{"compound": "Cu on the Mo site at the coincidence interface between tetragonal MoSi2(110) and Ti-terminated TiN(111)", "system": "one solute per 0.71 nm² of interface, lattice-matched at 4:9 surface cells with a 0.1° twist, mismatch strain of 0.9% and 0.6% taken up by TiN", "method": "r2SCAN", "remark": "not checked against measurements; an idealized interface, with no sites tried inside the TiN; the conductor would break within itself first", "E_seg^FS, substitutional solute from bulk MoSi2 to the MoSi2 fracture surface (negative = bound) [eV]": -3.07}
{"compound": "B replacing Si at the coincidence heterointerface of the tetragonal polymorph of MoSi2, (110) face, and the Ta-terminated (0001) face of WC-prototype TaN", "system": "one solute per 0.71 nm² of interface, lattice-matched at 4:9 surface cells with a 0.1° twist, mismatch strain of 2.8% and 2.5% taken up by TaN", "method": "r2SCAN", "remark": "not checked against measurements; an idealized interface, with no sites tried inside the TaN; the host has moments that may be an artifact; the conductor would break within itself first", "E_seg^FS, substitutional solute from bulk MoSi2 to the MoSi2 fracture surface (negative = bound) [eV]": -0.37}